{"formula": "InGaAlBSb4", "sg": "Cm", "xc": "PBEsol", "remark": "doubtful: it includes the strain energy of another functional's geometry", "mixing energy relative to InGaAl2Sb4 and InGaB2Sb4 in the Cm structure [meV atom⁻¹]": 40.02}